First-principles data

rhombohedral Ba7Bi8O24 in No. 155 by r²SCAN, from the optical spectrum => free-carrier plasma frequency ωp 2.63 eV
Hf2NbAl in Cmcm, (111) surface by r2SCAN => E_surf 2.20 J m-2
rhombohedral BaSnIr2O6 in No. 148 by HSE06 => formation enthalpy -1.46 eV atom⁻¹
Na4Cl in R-3m, (0001) surface by r2SCAN => E_surf 0.24 J m-2
trigonal Hf2N2Te (0001) in No. 164 by r2SCAN => work function 5.02 eV
cubic Cu3MoO6 in No. 206 by r²SCAN+U => formation enthalpy -1.17 eV atom⁻¹
orthorhombic AgNiCoO4 in No. 57 by r2SCAN => atomic volume 11.8 Å³/atom
monoclinic La2ScAlO6 in No. 14 by DD-RSH-CAM with spin-orbit coupling => calculated electronic band gap 6.93 eV